formula  space group  method  remark  result
S2V  Ibam, No. 72  r²SCAN  the magnetic order is undecided  largest atom-resolved magnetic moment 0.93 μB; saturation magnetic polarisation Js 0.00 T; ferromagnetic stabilization energy relative to the lowest competing magnetic order -1 meV per magnetic atom
beta-K2SO4-type Cl4Cs2Zn  -  r²SCAN  -  computed VBM–CBM gap 5.37 eV
H4Na2Pd  I4/mmm, No. 139  r²SCAN  -  mass density 3.39 g/cm^3; ΔE vs. competing phases 35 meV atom⁻¹; cohesive energy (E_coh) 2.51 eV/atom; N(EF) 0.12 per eV per atom
Al3Pt17Tm4  Pmmm, No. 47  a learned potential, on a structure that the potential relaxed and DFT didn't  -  MLIP-relaxed volume (no DFT relaxation) 15.78 A^3/atom; MLIP formation energy (MLIP-relaxed structure, no DFT relaxation) -0.996 eV/atom; MLIP energy above competing phases (MLIP-relaxed structure, no DFT relaxation) -3 meV atom⁻¹
MoSb2Zr3  P-4m2, No. 115  PBEsol  -  atomic volume 20.7 A^3/atom
AuBa2CdPb6  Cm, No. 8  r²SCAN  -  computed VBM–CBM gap 0.00 eV
Mg5N3O3Ta  Cm, No. 8  r2SCAN+rVV10  -  atomic volume 9.8 A^3/atom
ClF2Li  R-3m, No. 166  r2SCAN+rVV10  -  magnetic moment per atom 0.00 μ_B/atom